Calculated properties

Calculations on the gas-phase dissociative ionization e⁻ + TiCpMe3 → TiCpMe2 + CH3⁺ + 2 e⁻ with B2GP-PLYP-D3(BJ)//ωB97X-D3(BJ) (remark: not checked against measurements) yield a thermochemical threshold energy at 0 K of 12.24 eV.
Calculations on the reaction GeFBr2(g) + e⁻ → GeBr2⁻(g) + F(g) with CCSD(T)//ωB97X-D3(BJ) (remark: not checked against measurements) yield a thermochemical threshold energy at 0 K of 1.63 eV.
With CCSD(T)//ωB97X-D3(BJ), we obtain for electron-impact ion-pair formation from gas-phase AcOH giving rearranged CH2C(O)OH⁺ and H⁻ (parent molecule: acetic acid) (remark: not checked against measurements) a thermochemical threshold energy at 0 K of 11.61 eV.
Calculations on the gas-phase EI fragmentation CFBrI2 + e⁻ → [CBrI2]⁺ + F + 2e⁻ with ωB97M-V//ωB97X-D3(BJ) yield a thermochemical threshold energy at 0 K of 11.95 eV.
With ωB97M-V//ωB97X-D3(BJ), we obtain for the gas-phase dissociative electron attachment e⁻ + SiMe2(NHMe) → SiMe2⁻ + NHMe (remark: not checked against measurements) a thermochemical threshold energy at 0 K of 2.71 eV.
With r²SCAN-D4//ωB97X-D3(BJ), we obtain for the gas-phase dissociative ionization e⁻ + ZrClBr3 → ZrBr3⁺ + Cl + 2 e⁻ (remark: not checked against measurements) a thermochemical threshold energy at 0 K of 12.52 eV.
With r²SCAN-D4//ωB97X-D3(BJ), we obtain for the gas-phase dissociative electron attachment e⁻ + Ga(O)Me → GaO⁻ + CH3 (remark: not checked against measurements) a thermochemical threshold energy at 0 K of 0.29 eV.
Calculations on the gas-phase dissociative ionization e⁻ + Htfac → CH3C(O)CHC(CF2)OH + F⁺ + 2 e⁻ (parent molecule: trifluoroacetylacetone (enol)) with ωB97M-V//ωB97X-D3(BJ) yield a thermochemical threshold energy at 0 K of 22.34 eV.
Calculations on the reaction C2F3I(g) + e⁻ → CF2CI(g) + F⁻(g) (parent molecule: trifluoroiodoethylene) with r²SCAN-D4//ωB97X-D3(BJ) (remark: not checked against measurements) yield a thermochemical threshold energy at 0 K of 1.47 eV.
Calculations on the gas-phase dissociative ionization e⁻ + TaCl4(OEt) → TaCl3(OEt)⁺ + Cl + 2 e⁻ with r²SCAN-D4//ωB97X-D3(BJ) (remark: not checked against measurements) yield a thermochemical threshold energy at 0 K of 10.24 eV.
Calculations on the gas-phase EI fragmentation MnH(CO)2 + e⁻ → [Mn(CO)2]⁺ + H + 2e⁻ with CCSD(T)//ωB97X-D3(BJ) (remark: not checked against measurements; a ground state's spin is unsure) yield a thermochemical threshold energy at 0 K of 9.03 eV.
Calculations on the gas-phase dissociative ionization e⁻ + TaF4(NHMe) → TaF3(NHMe)⁺ + F + 2 e⁻ with r²SCAN-D4//ωB97X-D3(BJ) (remark: not checked against measurements) yield a thermochemical threshold energy at 0 K of 12.74 eV.
With r²SCAN-D4//ωB97X-D3(BJ), we obtain for the gas-phase dissociative electron attachment e⁻ + GaH3(NHMe2) → GaH2(NHMe2)⁻ (as loosely held pieces) + H (remark: not checked against measurements) a thermochemical threshold energy at 0 K of 2.96 eV.
Calculations on the gas-phase dissociative ionization e⁻ + GaMe(OH) → Ga(OH) + CH3⁺ + 2 e⁻ with r²SCAN-D4//ωB97X-D3(BJ) (remark: not checked against measurements) yield a thermochemical threshold energy at 0 K of 11.07 eV.
With ωB97M-V//ωB97X-D3(BJ), we obtain for the gas-phase dissociative ionization e⁻ + CHF2O → HCOF + F⁺ + 2 e⁻ (parent molecule: difluoromethoxy radical) (remark: not checked against measurements) a thermochemical threshold energy at 0 K of 18.58 eV.
Calculations on the gas-phase dissociative ionization e⁻ + MePO3H2 → CH2P(O)(OH)2⁺ (rearranged) + H + 2 e⁻ (parent molecule: methylphosphonic acid) with ωB97M-V//ωB97X-D3(BJ) (remark: not checked against measurements) yield a thermochemical threshold energy at 0 K of 12.55 eV.
With ωB97M-V//ωB97X-D3(BJ), we obtain for the gas-phase EI fragmentation CoCl2(PH3) + e⁻ → [CoCl(PH3)]⁺ + Cl + 2e⁻ (remark: not checked against measurements) a thermochemical threshold energy at 0 K of 11.12 eV.
Calculations on the gas-phase dissociative electron attachment e⁻ + ZrF3(NH2) → ZrF3 + NH2⁻ with PBE0-D3(BJ)//ωB97X-D3(BJ) (remark: not checked against measurements) yield a thermochemical threshold energy at 0 K of 3.71 eV.
Calculations on the gas-phase ion-pair formation e⁻ + YCl2(NHMe) → YCl2⁻ + NHMe⁺ (rearranged) + e⁻ with ωB97M-V//ωB97X-D3(BJ) (remark: not checked against measurements) yield a thermochemical threshold energy at 0 K of 8.39 eV.
With CCSD(T)//ωB97X-D3(BJ), we obtain for the reaction MoF2(OH)(g) + e⁻ → MoF2(g) + OH⁻(g) (remark: not checked against measurements) a thermochemical threshold energy at 0 K of 2.67 eV.
With ωB97M-V//ωB97X-D3(BJ), we obtain for the gas-phase dissociative ionization e⁻ + GaH3(NCMe) → GaH3 + MeCN⁺ + 2 e⁻ (NCMe: acetonitrile) (remark: not checked against measurements) a thermochemical threshold energy at 0 K of 12.43 eV.
Calculations on the gas-phase dissociative electron attachment e⁻ + GaMe2(AsH3) → GaMe2⁻ + AsH3 with r²SCAN-D4//ωB97X-D3(BJ) (remark: not checked against measurements) yield a thermochemical threshold energy at 0 K of -0.61 eV.
With CCSD(T)//ωB97X-D3(BJ), we obtain for H⁻ formation from gaseous SiH3(SH) by electron-induced ion-pair dissociation, leaving SiH2(SH)⁺ (remark: not checked against measurements) a thermochemical threshold energy at 0 K of 10.39 eV.
With r²SCAN-D4//ωB97X-D3(BJ), we obtain for the gas-phase dissociative ionization e⁻ + SiMe2(NHMe) → SiMe2 + NHMe⁺ (rearranged) + 2 e⁻ (remark: not checked against measurements) a thermochemical threshold energy at 0 K of 9.45 eV.
Calculations on the gas-phase dissociative electron attachment e⁻ + B(allyl)Me2 → BMe2⁻ + allyl with r²SCAN-D4//ωB97X-D3(BJ) (remark: not checked against measurements) yield a thermochemical threshold energy at 0 K of 3.47 eV.
With ωB97M-V//ωB97X-D3(BJ), we obtain for the reaction Ga(SiCl3)Cl2(g) + e⁻ → GaCl2(g) + SiCl3⁻(g) (remark: not checked against measurements) a thermochemical threshold energy at 0 K of -0.16 eV.
With PBE0-D3(BJ)//ωB97X-D3(BJ), we obtain for the gas-phase dissociative ionization e⁻ + YH(OEt)2 → YH(OEt)⁺ + OEt + 2 e⁻ (remark: not checked against measurements; a structure keeps a stray imaginary mode) a thermochemical threshold energy at 0 K of 10.34 eV.
With ωB97M-V//ωB97X-D3(BJ), we obtain for the gas-phase dissociative electron attachment e⁻ + Nb(O)Me3 → NbMe3 + O⁻ (remark: not checked against measurements; unsure, as CCSD(T) disagrees) a thermochemical threshold energy at 0 K of 6.49 eV.
Calculations on the gas-phase dissociative electron attachment e⁻ + ZnMe(NSi2H6) → Zn(NSi2H6)⁻ + CH3 with PBE0-D3(BJ)//ωB97X-D3(BJ) (remark: not checked against measurements) yield a thermochemical threshold energy at 0 K of 1.11 eV.
Calculations on the gas-phase dissociative electron attachment e⁻ + Fe(C4H6)(CO) → Fe(CO)⁻ + 1,3-C4H6 (ligand: butadiene) with B2GP-PLYP-D3(BJ)//ωB97X-D3(BJ) (remark: not checked against measurements) yield a thermochemical threshold energy at 0 K of 1.55 eV.
With r²SCAN-D4//ωB97X-D3(BJ), we obtain for the reaction TeOBr2(g) + e⁻ → TeOBr(g) + Br⁻(g) (remark: not checked against measurements) a thermochemical threshold energy at 0 K of -1.18 eV.
Calculations on the reaction RhF2(g) + e⁻ → RhF⁻(g) + F(g) with PBE0-D3(BJ)//ωB97X-D3(BJ) (remark: not checked against measurements; a ground state's spin is unsure) yield a thermochemical threshold energy at 0 K of 3.12 eV.